Calculated properties

At the PBEsol level, AlTaO4 [I41/a] shows a relative energy E$_{rel}$ (reference: P2/c structure) of 35.50 meV per atom.